Computed values

otherwise saturated H/Si(001)-(2×1) surface, reaction F* + H* → HF(g) (recombinative desorption) at facing atoms of two dimer rows (Si-F and Ge-H), 2.36 nm² supercell; r2SCAN+rVV10 (remark: not checked against measurements; a state with two lone dangling bonds may have a lower, spin-polarized form); energy of reaction including desorption of the gaseous product 3.07 eV; E_adsorbed products − E_reactants, before desorption 2.91 eV; energy required to desorb the gaseous product 0.16 eV
quartz (silica) (#154), O self-interstitial next to S on the O site, charge +1, spin 1/2, about C1 symmetry, nucleus: O with 2 Si at 1.61 to 1.62 Å, 2.98 Å from the atom with the most spin; r2SCAN on HSE06 geometries (remark: in a test radical the isotropic part was over 25% off the all-electron value); isotropic hyperfine parameter a for ¹⁷O -6.98 MHz; ¹⁷O anisotropic HFCC A_aniso (A∥ = A_iso + 2A_aniso) -3.61 MHz
AlN(10-10), with one NH2 on each top Al and one H on each top N, F atom (bonded to Al of the surface; accepting an H bond from N) of reacted WF6 (split into F5H2NW (with NH2 from the slab, on N) and F (on Al)), coverage 1.08 per nm²; HSE06 ΔSCF on r2SCAN+rVV10 geometries (remark: its lab check passed, but had no case like this; other products may be lower); EB(F 1s) (adsorbate-free surface E_vac = 0, calibrated to one experimental line) 688.95 eV
hydroxylated α-Al2O3(0001), with 15.3 bridging OH per nm², band of the bend of OH bonded to two Al and Hf (the lower in wavenumber of 2 such; 2 modes per cell) at the reacting site before the step O-H* + O-Hf(OH)3* → (O)2Hf(OH)2* + H2O (earlier: HfCl4 binds at O-H and loses Cl as HCl, then H2O replaces the grafted group's Cl with OH, releasing HCl (three times)), 1.4 nm² cell; r2SCAN+rVV10 (remark: not checked against measurements; less sure, as it couples to atoms that were held); absolute IR intensity A per cell (E-field perpendicular to the surface) 12 km/mol
atomic Al adsorbed on Rh(111) precovered with 11.9 Al per nm², 1.01 nm² cell; optB88-vdW//rev-vdW-DF2 (remark: the same calculation in rev-vdW-DF2 missed its lab check on clean surfaces; the surface itself rearranges; the layer rearranges into a higher form than its reference, and a lower one may exist; the search may have missed a lower arrangement of the layer); E_f vs. bulk Al -0.56 eV; change in adsorption energy relative to the clean surface (positive = weaker binding) 0.62 eV
the reaction Si2H6* → SiH3SiH2* + H* on Si-terminated NbSi2(10-12) precovered with 3.9 N(CH3)2 per nm², 1.53 nm² cell; rev-vdW-DF2 (remark: this method missed its lab check on clean surfaces' barriers; the layer rearranges into a higher form than its reference, and a lower one may exist); transition-state energy relative to the gas-phase reactant -0.31 eV; ΔETS relative to the clean surface (gas-phase reference for both) 0.66 eV
amorphous In-Ga-Zn-O (In:Ga:Zn = 1:3:2), O atom (bonded to 1 In and 2 Zn; to 2 In and 2 Zn without the defect; 3.48 Å from the defect) at interstitial H (charge -1; as a hydroxyl; nearest metals Zn at 2.6 Å, Zn at 2.7 Å, Ga at 2.7 Å, In at 2.8 Å and Ga at 2.9 Å); r2SCAN (remark: not checked against measurements; a learned potential made the glass; metals trap two of the electrons, and in HSE06 such forms are almost never as stable as charge +1; without the cell's charged background, about 0.2 eV higher per unit of positive charge; with the core hole its sign may differ); O 1s XPS binding energy shift (initial-state approximation) referenced to the mean of all O sites in the defect-free film -0.64 eV; initial-state O 1s core-level binding energy shift relative to the same atom in the defect-free structure -0.23 eV
amorphous In-Ga-Zn-O (In:Ga:Zn = 1:1:2), Zn atom (neighbours O at 1.96, 1.98 and 2.03 Å; H at 1.73 Å; nearest metal Ga at 2.75 Å; 1.73 Å from the defect) at interstitial H (charge -1; as H on metal; nearest metals Zn at 1.7 Å, In at 2.0 Å, In at 2.8 Å, Zn at 3.1 Å and Ga at 3.4 Å); LAK on r2SCAN geometries (remark: such values missed their lab check; a learned potential made the glass; usually not the lowest form at this charge); C_Q (e²qQ/h) of ⁶⁷Zn -13.0 MHz; asymmetry parameter of the nuclear quadrupole interaction 0.52
decomposition of CH4* into CH3* and H* over the Mo/Si-terminated (110) facet of MoSi2 in its tetragonal phase; rev-vdW-DF2 (remark: not checked against measurements); ΔEr (each adsorbed species calculated separately) 0.41 eV
reaction Ti(N(CH3)2)2Cl2* → Ti(N(CH3)2)2Cl* + Cl* on Al-terminated γ-TiAl(110) precovered with 5.8 C2H5 per nm², surface cell area 1.37 nm²; harmonic transition-state theory on rev-vdW-DF2 (remark: this method missed its lab check on clean surfaces' barriers; the barrier may be too high, as the path starts above the reactants' lowest state; the surface itself rearranges; the program warned about an electronic state; the layer rearranges into a higher form than its reference, and a lower one may exist; may include a further rebuilding of the surface; may be too fast, as any rise to the separated fragments isn't counted); log10 of the reactive uptake coefficient at 300 °C, excluding site blocking by the layer -12.7
indium gallium oxide (amorphous, 2 In per 1 Ga), O atom (bonded to 1 In and 2 Ga; 3.36 Å from the defect) at interstitial H (charge +1; as a hydroxyl; nearest metals In at 2.4 Å, In at 2.4 Å, In at 2.7 Å, Ga at 2.7 Å and Ga at 2.9 Å); r2SCAN (remark: not checked against measurements; a learned potential made the glass; without the cell's charged background, about 0.2 eV higher per unit of positive charge; with the core hole its sign may differ); O 1s XPS binding energy shift (initial-state approximation) referenced to the mean of all O sites in the defect-free film -0.12 eV; initial-state O 1s core-level binding energy shift relative to the same atom in the defect-free structure 0.02 eV
NbC (niobium carbide) (#225), vacancy-mediated migration of Rh, Nb-site substitutional–vacancy pair, vacancy also on the Nb site; RPBE on r2SCAN geometries (remark: not checked against measurements; the ideal crystal is unstable in this method; activation energies built on it missed their lab check); migration energy for three-dimensional diffusion 4.16 eV; highest transition-state energy among the impurity hops, referenced to the ground-state impurity–vacancy complex 2.04 eV
reaction Al(dmap)(CH3)* → Al(dmap)* + CH3* on Al-terminated Ni2Al3(10-11), dmap: 1-dimethylamino-2-propoxide; harmonic transition-state theory on RPBE//rev-vdW-DF2; log10 kf(200 °C) in s⁻¹ 3.2; log10 kf(300 °C) in s⁻¹ 4.8; log10 kf(400 °C) in s⁻¹ 5.9; log10 of the reverse rate constant in s⁻¹ at 300 °C, per site at unit coverages 3.0
CH3CHI adsorbed on the (0001) surface of Ru precovered with 3.1 Me-amd per nm², 1.59 nm² cell, Me-amd: N,N'-dimethylacetamidinate; r2SCAN+rVV10//rev-vdW-DF2 (remark: the same calculation in rev-vdW-DF2 missed its lab check on clean surfaces); formation energy E_f with respect to gaseous CH4, HI and H2 2.58 eV
Ru interstitial in a-GeO2, q = +1, mean over supercells; PBEsol on r2SCAN geometries (remark: not checked against measurements; a learned potential made the glass; an electronic state is unsure); activation barrier for moving 10 Å from the ground-state site 1.98 eV
beta-Ga2O3 (C2/m), Fe on Ga's site next to In on Ga's site, charge 0, spin 5/2, on the Ga site with 6 O at a mean 2.00 Å and the Ga site with 6 O at a mean 2.00 Å, about C1 symmetry, nucleus: O with 2 Ga at 1.83 to 1.94 Å and 1 Fe at 1.95 Å, 1.95 Å from the atom with the most spin; PBEsol on HSE06 geometries; isotropic hyperfine parameter a for ¹⁷O -13.5 MHz; ¹⁷O anisotropic HFCC A_aniso (A∥ = A_iso + 2A_aniso) -2.18 MHz; ¹⁷O quadrupolar coupling constant CQ 3.79 MHz; ∫(ρ↑ − ρ↓) dV over the atom's Voronoi cell 0.181 electrons
amorphous In-Ga-Zn-O (In:Ga:Zn = 5:1:3), H on metal at an O vacancy holding one H (charge +1); r2SCAN (remark: such values missed their lab check, which had only other elements; a learned potential made the glass; some sites aren't minima in HSE06; some sites include a lasting rearrangement of the glass); ²H nuclear quadrupole coupling constant C_Q (mean absolute value, 18 sites) 0.054 MHz; smallest ²H NMR quadrupolar coupling magnitude C_Q in a set of 18 sites 0.032 MHz; maximum magnitude of the ²H quadrupolar coupling constant C_Q over 18 sites 0.070 MHz; 1σ scatter of absolute ²H C_Q values over 18 sites 0.010 MHz; mean absolute value of C_Q(H-2) over the 3 sites bonded to 1 Ga plus 1 Zn 0.062 MHz; site-averaged ²H quadrupolar coupling magnitude abs(C_Q) over 5 sites bonded to 2 In 0.058 MHz
c-silicon, substitutional Te next to substitutional Pt, charge +1, spin 1/2, about Cs symmetry, nucleus: Si with 4 Si at 2.35 to 2.36 Å, 5.88 Å from the atom with the most spin, mean of 2 alike; DD-PBE0 on HSE06 geometries; ∫(ρ↑ − ρ↓) dV over the atom's Voronoi cell 0.031 electrons
Sn_In point defect close to the interface of amorphous HfO2 on amorphous In3GaZn2O8, 6-coordinated site (all O) in amorphous In3GaZn2O8, 0.9 Å away from interface 2; r2SCAN (remark: one site in one model; shallow levels aren't counted); q for E_VBM ≤ EF ≤ E_CBM in a-In3GaZn2O8 1 e
amorphous In-Ga-Zn oxide (In:Ga:Zn = 10:1:1), O atom (bonded to 2 In, 1 Ga and 1 Zn at 1.84 to 2.27 Å), defect-free, quenched sample 5; HSE06 on r2SCAN geometries (remark: such values missed their lab check; a learned potential made the glass); C_Q(¹⁷O) -3.78 MHz
bare anatase-phase TiO2 (101) substrate, F atom (bonded to B, and to Ti of the surface) of intact adsorbed BF3, surface coverage 0.86 nm⁻²; r2SCAN+rVV10; bond distance R(F–B) 1.54 angstrom; adsorbate–substrate bond distance d(F–Ti) 2.03 angstrom; vertical position with respect to the top non-H surface atom prior to adsorption 1.2 angstrom
hydroxylated monoclinic HfO2(-111), with 2.3 terminal OH and 2.3 bridging OH per nm², band of the O-H stretch of hydrogen-bonded OH bonded to two Hf (one mode per cell) at the reacting site before the step OH* + MeSO3H → O3SMe* + H2O, 1.3 nm² cell; PBEsol (remark: not checked against measurements; rough, from few k-points); IIR per cell (in-plane, x + y) 2500 km/mol
Co(acac)2 adsorbed on Al/Co-terminated CoAl(110), acac: acetylacetonate; detailed balance with unit sticking on rev-vdW-DF2 (remark: this method missed its lab check on binding energies; the program warned about an electronic state); common logarithm of the desorption rate coefficient k_des in s⁻¹ at 200 °C -11.8; common logarithm of the desorption rate coefficient k_des in s⁻¹ at 300 °C -5.7; common logarithm of the desorption rate coefficient k_des in s⁻¹ at 400 °C -1.5
F⁻ + NbF4(PH3)⁺ ion-pair channel of gas-phase NbF5(PH3) under electron impact; CCSD(T)//ωB97X-D3(BJ) (remark: not checked against measurements); thermodynamic threshold (T = 0 K) 9.33 eV